[r2SCAN ΔSCF] zinc-blende ZnSe (F-43m), N on Se's site next to interstitial H, charge 0, atom: Zn with 1 N at 1.99 Å and 3 Se at 2.48 to 2.54 Å, 2.0 Å from the defect (remark: such values missed their lab check, which had only other elements): ΔE_B(Zn 2p) relative to the perfect crystal = -0.28 eV, initial-state contribution to the Zn 2p core-level shift relative to the perfect crystal = -0.41 eV, screening contribution to the Zn 2p binding-energy shift with respect to the pristine crystal = 0.13 eV